| compound | space group | method | remark | energy of mixing from Hf3ZrN2 and Hf3MoN2 in the Amm2 structure [meV/atom] |
|---|---|---|---|---|
| orthorhombic Hf6MoN4Zr | Imm2 | PBE | doubtful: the cell and its end members may not have kept one structure | 5.755 |